First-principles data

LAK on r2SCAN geometries gives a metal with a share of the trapped electrons at an O vacancy (charge 0) in amorphous gallium zinc oxide with an atomic Ga:Zn ratio of 1:2 (remark: such values missed their lab check; a learned potential made the glass; some sites include a lasting rearrangement of the glass) an arithmetic mean of the unsigned ⁷¹Ga quadrupole couplings C_Q (eQV_zz/h) at 9 such gallium sites of 23.5 MHz, an absolute ⁷¹Ga C_Q (lowest of 9 sites where that metal is Ga) of 14.1 MHz, a max abs(C_Q) of ⁷¹Ga for 9 sites with Ga as that atom of 30.9 MHz and a SD (1σ) of absolute ⁷¹Ga C_Q values (9 Ga sites) of 6.5 MHz. PBEsol (partly with r2SCAN force constants) + T-matrix and Boltzmann transport predicts that a Gd atom occupying an Al lattice site in aluminum nitride (AlN) (uncharged defects at 1E20/cm3, mean over crystal directions) (remark: the same calculation in r2SCAN missed its lab check) has a phonon thermal conductivity at 300 K with the defect's mass mismatch but unchanged force constants of 117 W/m·K and a κ_lat at 300 K with the defect modeled as a pure force-constant perturbation of 159 W/m·K. PBEsol on r2SCAN geometries predicts that Y on Cu's site at the intrinsic stacking fault on (111) in copper (Cu) (space group Fm-3m, no. 225) (remark: not checked against measurements) has a ΔE_seg (site adjacent to the fault plane, nearest position, negative = segregation favored) of -0.081 eV. scalar-relativistic r2SCAN gives an isolated pair of neutral Na and Rb atoms (lowest electronic state found, positive if the Rb end is positive) a dipole moment at R = 1.8 Å of 3.03 D, a dipole moment at R = 2 Å of 2.98 D, a dipole moment at R = 2.2 Å of 2.97 D, a dipole moment at R = 2.4 Å of 3.01 D, a dipole moment at R = 2.6 Å of 3.09 D and a dipole moment at R = 2.8 Å of 3.19 D. rev-vdW-DF2 gives SiMe3Cl adsorbed on bare C54-TiSi2(001) (not dissociated, surface concentration 0.64E14 cm-2) (remark: not checked against measurements; the thin slab distorts; the surface is metastable, as it has a lower form; at best metastable, as a reacted form is lower in r2SCAN+rVV10) an E_ad (negative values indicate attraction to the surface) of -0.80 eV. DD-RSH-CAM predicts that an As atom occupying an O lattice site in YAG (yttrium aluminum garnet) (remark: this method missed its lab check on levels) has a spectral width of the emission at T = 300 K (h⁺ capture, initial q = -1) of 0.68 eV. RPBE//rev-vdW-DF2 gives dissociation of adsorbed SiCl2F into SiClF* and Cl* on Si-terminated t-MoSi2(112) (tetragonal) (remark: not checked against measurements) a ΔE_rxn (species adsorbed separately) of -0.08 eV. transition-state theory on ωB97M(2)//PBE0-D3(BJ) gives the gas-phase reaction InCl2(NHiPr) → InCl2(NH2) + propene (remark: not checked against measurements) a log10 k_uni (s⁻¹) in the high-pressure limit at 200 °C of -18.4, a log10 k_uni (s⁻¹) in the high-pressure limit at 300 °C of -12.9 and a log10 k_uni (s⁻¹) in the high-pressure limit at 400 °C of -8.9. r2SCAN predicts that zb-GaN:Sr,Ti with Sr on 8.33% and Ti on 8.33% of cation sites (zero pressure, one Ga40Sr4Ti4N48 SQS) (remark: not checked against measurements) has a total energy relative to the wurtzite structure of 16.8 meV per formula unit. optB88-vdW//rev-vdW-DF2 predicts that the Sc(C2H4)I2* fragmentation step giving ScI2* + C2H4* on an Al3Sc(111) slab with an Al/Sc mixed termination (remark: this method puts whole depositions too far uphill) has a ΔE_rxn (species adsorbed separately) of 0.12 eV. HSE06 on r2SCAN geometries predicts that an In atom (bonded to 5 O and 1 H; to 6 O without the defect; 1.97 Å from the defect) at an O vacancy holding one H (charge -1; as H on metal; the missing O was bonded to 3 In and 1 Zn; nearest metals In at 1.7 Å, Zn at 2.0 Å, In at 2.5 Å, In at 2.7 Å and In at 2.8 Å) in low-density a-InGaZnO4 (ρ = 5.53 g/cm³) (remark: such values missed their lab check, which had only other elements; a learned potential made the glass; it may ionize in a larger cell; metals trap two of the electrons, and in HSE06 such forms are almost never as stable as charge +1) has a ¹¹⁵In C_Q of -176 MHz. LDA gives polar orthorhombic HfO2 (No. 29) with Al on 6.25% of cation sites, filling adjacent cation planes perpendicular to the b axis one after another, and compensating vacancies on 1.56% of O sites (no applied stress, Hf30Al2O63 model cell, single-domain crystal, axis convention: 1 the longest axis, 3 parallel to P on the fluorite-referenced branch) (remark: not checked against measurements) a piezoelectric modulus d33 of -2.8 pm/V, a piezoelectric modulus d31 of -3.1 pm/V, a piezoelectric modulus d32 of -1.7 pm/V, a piezoelectric modulus d15 of -2.5 pm/V, a piezoelectric modulus d24 of 9.0 pm/V and a d33,f of a substrate-clamped film along the c axis of -4.17 pm/V. transition-state theory with Eckart tunneling on ωB97M-V//ωB97X-D3(BJ) gives the gas-phase formation of IrH(acac)(OH)(CO) from Ir(acac)(CO) and H2O via oxidative addition (acac: acetylacetonate) (remark: this method missed its lab check on rates; overstated, as the saddle lies below the reactants; may be far slower at low pressure) a base-10 logarithm of the high-pressure-limit probability of reaction per collision at 100 °C of 0.0, a base-10 logarithm of the high-pressure-limit probability of reaction per collision at 200 °C of -0.3, a base-10 logarithm of the high-pressure-limit probability of reaction per collision at 300 °C of -0.8 and a base-10 logarithm of the high-pressure-limit probability of reaction per collision at 400 °C of -1.2. ωB97M-V//r2SCAN+rVV10 gives WCl6 adsorbed on bare anatase TiO2(101) (coverage 0.86 per nm², intact) (remark: not checked against measurements; at best metastable, as a reacted form is lower in r2SCAN+rVV10) an E_ad (negative values indicate attraction to the surface) of -0.81 eV. transition-state theory on CCSD(T)//PBE0-D3(BJ) predicts that the gas-phase reaction In(OEt)3 → In(OH)(OEt)2 + C2H4 (remark: not checked against measurements) has a log10 k_uni (s⁻¹) in the high-pressure limit at 200 °C of -14.4, a log10 k_uni (s⁻¹) in the high-pressure limit at 300 °C of -9.4 and a log10 k_uni (s⁻¹) in the high-pressure limit at 400 °C of -5.9. r2SCAN predicts that an O atom (bonded to 1 In, 1 Ga and 1 Zn; 2.38 Å from the defect) at an O vacancy holding one H (charge -1; as H on metal; the missing O was bonded to 1 In, 1 Ga and 2 Zn; nearest metals Zn at 1.4 Å, Ga at 1.6 Å, Zn at 2.3 Å, In at 2.4 Å and Ga at 3.4 Å) in amorphous 1:3:2 indium-gallium-zinc oxide (remark: not checked against measurements; a learned potential made the glass; it may ionize in a larger cell; metals trap two of the electrons, and in HSE06 such forms are almost never as stable as charge +1; without the cell's charged background, about 0.2 eV higher per unit of positive charge; with the core hole its sign may differ) has an initial-state O 1s core-level binding energy shift relative to the O average in the defect-free film of -0.41 eV and an initial-state contribution to the O 1s binding energy shift, referenced to the same atom with no defect present of -0.42 eV. ωB97X-D3(BJ) gives gaseous InMePh⁻ (singlet, anion of: methyl(phenyl)indium) a net atomic charge of indium in the Hirshfeld scheme of -0.09 e, a net Hirshfeld charge on the Me ligand of -0.40 e and a Hirshfeld charge on the phenyl ligand of -0.51 e. B2GP-PLYP-D3(BJ)//ωB97X-D3(BJ) gives the gas-phase dissociation Sb(vinyl)3 → Sb(vinyl)2 + C2H3 (remark: not checked against measurements) a ΔE_diss(0 K) of 2.74 eV. PBE0-D3(BJ) on r2SCAN+rVV10 geometries predicts that the reaction Si-O + HF → Si-F + H-O of one molecule with one Si-O bond in amorphous SiOₓ with x = 1.5 (modelled as Si44O66) (at one 1.66 Å bond picked for a low transition state, with the attacked Si bonded to 3 O and 1 Si, and the leaving O to 2 Si at an angle of 121° to the bond) (remark: barely checked against measurements; the glass is a bond-switching model; probably about 0.2 eV too low, to judge by coupled cluster on molecules; the highest of 2 saddles) has an energy of the activated complex relative to the free gas and the bare glass of 0.36 eV and an E_act with respect to the molecule's most favorable state next to the bond of 0.78 eV. r2SCAN+rVV10 on rescaled r2SCAN geometries predicts that Cl trapped at a vacancy of Ta in TaC (space group Fm-3m) (Cl next to 5 Ta and 9 C, host C displaced off the lattice sites, including the vacancy's formation, Cl taken from Cl2 gas, removed Ta referred to the pure element) (remark: not checked against measurements) has an E_sol (no ZPE) of 7.01 eV and an impurity solution energy after r2SCAN zero-point correction of 7.05 eV. PBEsol gives the band of the Si-H stretch of SiH bonded to three Si (one mode per cell) at the reacting site after the step SiHCl3(g) → SiCl3* + H* (at the two atoms of one dimer (bare Si and bare Si)) on clean Si(001)-2×1 (2.4 nm² cell) (remark: the product may have lower forms) a harmonic frequency of 2097 cm⁻¹. rev-vdW-DF2 gives an ordered monolayer of the carboxylic acid C3H6O2 (R-COOH → RCOO* + ½ H2, R = ethyl) on bare Ru(0001) (5.29 molecules per nm², 1 per cell) (remark: this kind of calculation missed its lab check; such changes were mostly too negative) a Φ_coated − Φ_uncoated of -1.83 eV. PBEsol + spin-orbit coupling + Landauer transport gives the Σ13 (510)[001] symmetric tilt grain boundary in bcc Ta (remark: the same calculation in r2SCAN missed its lab check) a resistance-area product of 0.494 fΩ m², an average probability of electron reflection of 47.1 % and an area-normalized Landauer conductance of 0.9547 ×10¹⁵ S/m². HSE06 on r2SCAN+rVV10 geometries gives monoclinic P21/c Hf0.5Zr0.5O2 (ε_xx = ε_yy = -2% referred to the polar phase's (001) plane, this phase's own lowest-energy orientation, one SQS realization, Hf16Zr16O64) (remark: not checked against measurements) an energy difference from the polar Pca2_1 film, E − E_film(Pca2_1) of -52.9 meV per formula unit. harmonic transition-state theory on rev-vdW-DF2 gives the reaction Mo(CH2CHCH2)Cp(CO)2* + O* → Mo(CH2CHCH2)Cp(CO)* + CO2* on Mo(321) (remark: this method missed its lab check on barriers; the barrier may be far too high, as the path may not begin at the reactant's lowest pose; only an estimate, as no saddle converged) a log10 of the site-normalized forward rate constant in s⁻¹ at unit coverages, 200 °C of -27.3, a log10 of the site-normalized forward rate constant in s⁻¹ at unit coverages, 300 °C of -20.1, a log10 of the site-normalized forward rate constant in s⁻¹ at unit coverages, 400 °C of -15.0 and a log10 of the reverse rate constant in s⁻¹ at 300 °C, per site at unit coverages of -16.2. optB88-vdW//rev-vdW-DF2 gives IrF6* + AlH2* → IrF5* + AlH2F* on IrAl(110) (Al/Ir termination) (remark: this method puts whole depositions too far uphill; the surface itself rearranges; a bond is so stretched that an adsorbate may be little more than its pieces) a ΔE_rxn (species adsorbed separately) of -3.30 eV. r2SCAN on HSE06 geometries gives an O atom occupying a N lattice site paired with a Ga monovacancy in gallium(III) nitride (GaN) (charge -1, spin 1/2, about C1 symmetry, nucleus: Ga with 4 N at 1.92 to 1.95 Å, 1.92 Å from the atom with the most spin) (remark: the isotropic part lacks core polarization; in a test radical the isotropic part was over 25% off the all-electron value) an isotropic hyperfine parameter a(⁶⁹Ga) of -104 MHz and an anisotropic part (A∥ − a_iso)/2 of the ⁶⁹Ga hyperfine interaction of 0.87 MHz. ωB97X-D3(BJ) predicts that gaseous Rh(CH3)(CO)4 has a total dipole moment of 0.46 D. PBEsol predicts that the Ru_2 cluster on H-terminated Si0.5Ge0.5(100)-(2×1) (one H per dimer atom) (minimum-energy geometry found, adsorbate–surface reaction allowed) (remark: the same calculation in r2SCAN+rVV10 missed its lab check; an atom lies within the surface; it reacts with the surface, and a lower structure may well be missing) has an average adatom–adatom binding energy per atom of the cluster, isolated-adatom reference (positive = attractive) of 0.57 eV, an E/atom above the bulk metal of 1.88 eV and a per-atom atomization energy of the supported cluster, to free atoms and the bare surface of 5.89 eV. r2SCAN gives an O atom (bonded to 2 In and 1 Zn; 3.81 Å from the defect) at interstitial H (charge -1; as a hydroxyl; nearest metals Zn at 2.3 Å, Ga at 2.5 Å, Zn at 2.6 Å, In at 2.8 Å and Zn at 2.9 Å) in amorphous In-Ga-Zn oxide (In:Ga:Zn = 4:2:3) (remark: not checked against measurements; a learned potential made the glass; it may ionize in a larger cell; metals trap two of the electrons, and in HSE06 such forms are almost never as stable as charge +1; includes a lasting rearrangement of the glass; without the cell's charged background, about 0.2 eV higher per unit of positive charge; with the core hole its sign may differ) an initial-state O 1s core-level binding energy shift relative to the O average in the defect-free film of -0.26 eV and an initial-state contribution to the O 1s binding energy shift, referenced to the same atom with no defect present of 0.24 eV. r2SCAN-D4/SMD//B3LYP-D4 predicts that the aqueous cleavage of the Si-H bond of Si(GeH3)3-H (a cluster model of SiGe) by HF (3 further explicit waters, etchant at 1 mol/L, associative path) (remark: this method missed its lab check; in ωB97M-V/SMD it lies below a neighboring minimum, so is no barrier from that side) has a free energy of TS1 with respect to the isolated reactants at 25 °C (Si–F formation with 2 H transfers) of 74.6 kJ mol⁻¹. r2SCAN predicts that orthorhombic Pca21 ZrO2 in which Ge occupies 12.5% of the cation sites as a cluster of neighbouring dopants (no applied stress, Zr28Ge4O64 model cell, single-domain crystal, axis convention: 1 the longest axis, 3 parallel to P on the fluorite-referenced branch) (remark: not checked against measurements) has a d33,f of a substrate-clamped film along the c axis of -5.07 pm/V.